DFT results

Compound	Space group	Theory	V/N [Å3/atom]
Ga2ZnCuSr	I-4m2, No. 119	GAM	21.2